Calculated properties

PET-OMat-S (machine-learned potential) predicts that Zr2MoHfSi4 (space group Pm) has a mean atomic volume of 16.6 Å^3/atom.
PET-OMat-S (machine-learned potential) gives a freestanding sheet of Sb2SeTe2 (+3% biaxial strain in its plane) (remark: without LO-TO splitting) a highest-frequency Γ mode without LO–TO splitting of 160 cm^-1.
AM05 gives MnFeNi2 (space group Pmmm) (+2% biaxial strain in the (001) plane) a calculated band gap of 0.00 eV.
DFT-PBEsol predicts that ScGaAs2 (space group P3m1) has a mean atomic volume of 25.2 Å^3/atom.
DFT-r2SCAN predicts that Ir2Ni6GeSi7 (space group Pm) (+1% biaxial strain in the (001) plane, other dimensions held) has a ⟨dNN⟩ of 2.321 Å, a shortest bond length from Ir to its first coordination sphere of 2.343 Å and a d_max from Ir to its first coordination shell of 2.910 Å.
DFT-PBEsol gives Fe2CoPt2Ir3 (space group Pmm2) a mean atomic volume of 13.2 Å^3/atom.
DFT-PBE gives BiMn2PO6 (space group R3m) a mean atomic volume of 13.3 Å^3/atom.
PET-OMat-S (machine-learned potential) predicts that In4GaPAs4 (space group I4mm) has a mean atomic volume of 22.8 Å^3/atom.
DFT-PBE predicts that NiPdSi (space group F-43m) has a lowest optical phonon frequency at Γ (imaginary shown as negative) of 204.8 cm^-1.
HSE06@PBE gives Li7NbO6 (space group R3) (+3% biaxial strain in the (10-10) plane) a calculated band gap of 5.78 eV.
PBE+D3(BJ) gives TiMo2ReS8 (space group Imm2) (-0.5% uniaxial strain along [100]) a d_max from Ti to its first coordination shell of 2.433 Å and an average lateral strain of 0.095 %.
DFT-PBE gives In3P2As (space group P3m1) (remark: doubtful) a stiffness matrix element C44 of 24.54 GPa, a Poisson's ratio νH in the Hill approximation of 0.282, an empirically estimated Vickers hardness of 4.026 GPa, an aggregate compressional wave velocity VP of 4.256 km/s, a shear sound speed (polycrystalline) of 2.346 km/s and an elastic Debye temperature θD of 257.9 K.